Computed values

With r²SCAN, we obtain for La₃Ni₄Sn₄ in Immm a color coordinate L* of 71, a CIE a* of 1, a b* value of 2 and a chroma C* of 2.
Calculations on TiV₅W₄ in P4/mmm with r²SCAN yield a color coordinate L* of 79, a CIE a* of 0.00, a b* value of 1 and a chroma C* of 1.